First-principles data

optB86b-vdW gives the (100) surface of WMoGe2Si2 [C2/m] (16.0 Å film) a WF of 4.60 eV. PBE gives a sheet of MoWS4 an electron affinity of 4.00 eV. PBE+D3(BJ) predicts that an As-on-Se substitution (site 4 of 4) in Hf2ZrS2Se4 [Cm] (substitution level 1/12) has a calculated largest gap near EF of 0.201 eV and a calculated energy gap between occupied and unoccupied states of 0.000 eV. LDA+U gives the (010) surface of GdYGe2 [Amm2] (4.3 Å film) a WF of 3.95 eV. PET-OMat-S (machine-learned potential) predicts that Pt2Ni5 intermetallic [R-3m] has a second-order elastic constant C44 of 82.41 GPa and a Poisson's ratio (Voigt–Reuss–Hill average) of 0.307. PBE predicts that the (001) face of AuCu5 intermetallic [P2/m] (film 12.8 angstroms in thickness) has a density of states within about 0.2 eV of the Fermi energy of 0.308 states/eV per atom. vdW-DF2 predicts that a neutral vacancy on the C sublattice in B1 HfC (simulation box of 32 atoms) has a density of states within about 0.4 eV of the Fermi energy of 0.184 states/eV per atom. revPBE predicts that the (001) surface of KH [Fm-3m] (16.8 Å film) (remark: doubtful: the cell, or its vacuum, may be too small for this result) has an electron affinity of 0.77 eV.